Calculated properties

Formula & Symmetry & Functional & n(V 3d) per atom summed over filled states & V 3d-band center vs. EF (occupied states) [eV] & n(In 5s) per atom summed over filled states & In 5s-band center vs. EF (occupied states) [eV] & n(In 5p) per atom summed over filled states & In 5p-band center vs. EF (occupied states) [eV] \\
\hline
V3InC & Cmcm, No. 63 & DFT-r2SCAN & 3.9 & -2.09 & 1.2 & -6.43 & 2.6 & -2.88 \\